DFT results

We ran r2SCAN + spin-orbit coupling on Tc3Se4I in P21/c and found that its spin-splitting energy ΔE (VB) is 0.00 meV, its α (VB spin splitting) is 0.00 eV Å, its CB spin splitting is 0.00 meV and its k-linear conduction-band spin-splitting coefficient is 0.00 eV Å.
We ran r2SCAN + spin-orbit coupling on C13H11N3O7 in P21 and found that its spin-splitting energy ΔE (VB) is 0.00 meV and its CB spin splitting is 0.00 meV.
We ran r2SCAN + spin-orbit coupling on Tl2Sn2S5 in C2/c and found that its spin-splitting energy ΔE (VB) is 0.00 meV, its α (VB spin splitting) is 0.00 eV Å, its CB spin splitting is 0.00 meV and its k-linear conduction-band spin-splitting coefficient is 0.00 eV Å.
When C3H7NO2 in Pna21 is calculated with r2SCAN + spin-orbit coupling, the spin-splitting energy ΔE (VB) is 0.00 meV and the CB spin splitting is 0.00 meV.